Computed values

Compound; Space group; Case; Method; Remark; Result; measured
MgTiO3; P4mm; -; PBEsol; doubtful; me* 0.96 m₀; -
SnGeSi3; Imm2; -; HSE06; -; theoretical electronic band gap 0.89 eV; -
GaLaN2; P3121; -3.6% uniaxial deformation along [0001], cell otherwise fixed; HSE06; -; theoretical electronic band gap 4.06 eV; -
In3GaBP5; R3m; -; PET-OMat-S (machine-learned potential); without LO-TO splitting; highest-frequency Γ mode without LO–TO splitting 692 cm-1; -
Ti4CoNi3Si4; Pm; -4.5% uniaxial strain along [010], other dimensions held; r2SCAN; -; "nearest-neighbor distance averaged over all atoms 2.334 Å; shortest Ti–neighbor distance in the first coordination shell 2.519 Å; longest Ti bond length in the first coordination shell 2.908 Å"; -
La4O4IBr3; I4mm; -; rev-vdW-DF2; -; ΔEf -3.23 eV per atom; -
AlGa2As2Sb; P3m1; -; r2SCAN; -; "lattice constant a 4.114 Å; unit-cell parameter c 20.37 Å; ρ_calc 4.871 g/cm³; nearest-neighbor distance averaged over all atoms 2.502 Å"; -
Ni3CoGe2; P4mm; ε_biax = +2.4% in the (001) plane; r2SCAN; -; volume per atom 12.2 Å^3/atom; -
Cr6SnSi; P-3; -; HSE06; -; theoretical electronic band gap 0.00 eV; -
C8H6Se2; P21/c; -; r²SCAN+D3(BJ); -; theoretical smallest direct gap 2.583 eV; -
Al4Ni3Ag; P4/mmm; -; HSE06; without LO-TO splitting; highest-frequency Γ mode without LO–TO splitting 372 cm-1; -
HfZr3Pb2As2; P3m1; on the lattice of HfZr3Sb2As2; r²SCAN+SOC; -; DOS within ~0.2 eV of EF 0.805 states/eV per atom; -
Rb3SbF6; R3; ε_biax = +1% in the (0001) plane; SevenNet-l3i5 (machine-learned potential); -; volume per atom 22.2 Å^3/atom; -
HfTiMo2N2; Pm; +2.25% shear strain between [001] and [010]; LAK; -; DOS within ~0.2 eV of EF 0.419 states/eV per atom; -
DyCd3; I4/mmm; uniaxial strain ∥ [110]: +2.4%; v2-sregTM; doubtful: the cells may differ in a second way, such as a distortion that only some of them made, so their differences needn't come from the stated change; largest on-site spin moment 4.500 μB; -
Cu9PtAg2Ni3; Cm; -; vdW-DF-C09; -; theoretical electronic band gap 0.00 eV; -
Cr2B3; Cmcm; -; PBEsol+DMFT; -; "long-time d-shell moment in the paramagnet (maximum over sites) 0.381 μB; maximum instantaneous local moment of a d shell 1.923 μB; m*/m_band 1.331"; -
B2 PdMn; -; ε_biax = -2.4% in the (001) plane; PBEsol; not the ground state; "DOS within ~0.2 eV of EF 0.524 states/eV per atom; ⟨vF⟩ 4.878 10⁵ m/s; spin polarization near EF -52.87 %; largest on-site spin moment 3.890 μB; MAE (positive for easy axis) -0.065 meV/atom; K_MCA (> 0 for an easy axis) -0.712 MJ/m³"; unstrained PdMn (P4/mmm): ordered moment = 4.4 μB (for Mn, neutron diffraction)
CuRhF6; Cm; -; SevenNet-l3i5 (machine-learned potential); doubtful: it includes the strain energy of another functional's geometry; ΔEf -1.43 eV per atom; -
MnNi3Y2Ge4; P-4m2; -2.4% equibiaxial strain in (001), other strain components zero; PBEsol+DMFT; -; "long-time d-shell moment in the paramagnet (maximum over sites) 2.632 μB; maximum instantaneous local moment of a d shell 3.049 μB"; -
AlCo2Fe; P4/mmm; -; PBEsol; without LO-TO splitting; highest-frequency Γ mode without LO–TO splitting 383 cm-1; -
InCs2F5; P4/mmm; -; PBEsol; -; K0 21 GPa; -
MoHf4; C2/m; -; HSEsol; -; theoretical electronic band gap 0.00 eV; -
MoHgBa2O6; I4/m; -; HSE12; -; theoretical electronic band gap 3.39 eV; -
Al2Ca3P4; C2/c; -; r2SCAN; -; "modulus of rigidity (Hill average) 39.75 GPa; Hill Young's modulus EH 98.41 GPa; νH 0.238; aggregate compressional wave velocity VP 6.843 km/s; isotropic aggregate VS 4.013 km/s"; -
NaLiSc2S4; P3m1; at 4 GPa; r2SCAN; -; volume per atom 18.1 Å^3/atom; -
Sn6H12N3OP; R3m; -; MACE-MPA-0+D3(BJ) (machine-learned potential); -; K0 14 GPa; -
Ga2Cu2AgAu2; C2/m; -; PBEsol; -; volume per atom 14.8 Å^3/atom; -
rock-salt GaTe; -; 4 GPa; HSE06; -; theoretical electronic band gap 0.00 eV; GaTe (C2/m) at ambient pressure: band gap = 1.69 eV (298 K)
PbPt5P; P4/mmm; ε_biax = -2.4% in the (110) plane; rVV10; -; DOS within ~0.2 eV of EF 0.428 states/eV per atom; -
GaAl5P5As; Pmm2; sheared by +4.5% between the [001] and [010] axes; HSE12s; -; me* 0.32 m₀; -
InY3S6; Cmc21; uniaxial strain ∥ [100]: -0.75%; SevenNet-0 (machine-learned potential); -; "strain energy 0.378 meV/atom; uniaxial stress (tension positive) -0.673 GPa"; -